First-principles data

Compound; Space group; System; Functional; Remark; Result
Li2AuSn; F-43m; (110) surface, 9.1 Å film; PBEsol; -; DOS near E_F (about ±0.2 eV) 0.349 states/eV per atom
LuScSi2O7; C2, No. 5; point defect Cd_Sc, 1 in 4; r²SCAN; doubtful: it includes the strain energy of another functional's geometry; energy of substitution 8.66 eV